Simulation summary

Crystal & Space group & System & Functional & Remark & Result & experiment \\
\hline
Ni2Pt2Co2FeMn & No. 123 & -1.2% biaxial strain in the (001) plane & PBE & - & DOS near EF (about ±0.4 eV) 0.935 states/eV per atom; spin polarization near the Fermi level -19.33 %; maximum site-projected spin moment 3.207 μ_B; E_strained − E_unstrained 2.762 meV per atom; mean biaxial stress (tension positive) -2.915 GPa & - \\
Ga2Pt3La & No. 191 & - & r²SCAN & - & computed bandgap energy 0.00 eV & - \\
simple cubic Bi & - & - & LDA & - & calculated density 10.66 g/cm³; mean distance to the closest neighbouring atom 3.193 Å; cell length a 3.193 Å; mean bond length between the Bi site and its 6 nearest neighbours 3.193 Å & Bi (R-3m): density = 9.807 g/cm³ (293 K) \\
NiAs-type MoN & No. 194 & +1.5% biaxial strain in the (0001) plane & PBEsol & - & (0001) out-of-plane strain -0.847 % & - \\
CdSrLi8B4O12 & No. 10 & - & MACE-MPA-0 (machine-learned potential) & without LO-TO splitting & maximum zone-center phonon frequency (no LO-TO splitting) 1307 cm-1 & - \\
Ta2FeSr3O9 & No. 5 & - & PBE+U & - & cell length a 9.825 Å; b 5.781 Å; length of lattice vector c 7.100 Å; ∠(a, c) of the conventional cell 91.30 degrees & - \\
AlGa5N6 & No. 156 & - & PBEsol & - & hole effective mass (harmonic mean over directions) 0.527 m_e & - \\
HfZr5CN5 & No. 156 & +1.5% uniaxial strain along [1-100] & PBEsol & - & cell length a 3.265 Å; length of lattice vector c 15.71 Å; calculated density 8.282 g/cm³; mean distance to the closest neighbouring atom 2.276 Å; shortest bond length from Hf to its first coordination sphere 2.263 Å; longest Hf bond length in the first coordination shell 2.309 Å & - \\
Mo3TiSe4Te4 & No. 6 & - & rev-vdW-DF2 & - & shortest bond length from Ti to its first coordination sphere 2.518 Å; longest Ti bond length in the first coordination shell 2.785 Å & - \\
W3GeSi5 & No. 8 & -1.5% uniaxial strain along [010] & r²SCAN & - & longest W bond length in the first coordination shell 2.694 Å; average lateral strain 0.212 % & - \\
HgGa & No. 198 & +1% uniaxial strain along [001] & LDA & - & DOS near EF (about ±0.2 eV) 0.447 states/eV per atom & - \\
Ru11Co & Pmm2 & - & WC & - & DOS near EF (about ±0.4 eV) 0.935 states/eV per atom; spin polarization near the Fermi level 0.17 %; maximum site-projected spin moment 0.673 μ_B & - \\